| crystal | functional | nearest-neighbour distance to Pd at the preferred adsorption site [Å] | adatom z coordinate at its ground-state site, with the clean surface's topmost atom at z = 0 [Å] | net Bader charge at the lowest-energy adsorption site [e] | abs(μ_spin) on the adatom (Hirshfeld, lowest site) [Bohr magnetons] | hcp-hollow energy minus fcc-hollow energy [eV] |
|---|---|---|---|---|---|---|
| tin adatom on palladium (111) | DFT (PBEsol) | 2.57 | 2.01 | 0.68 | 0.00 | -0.033 |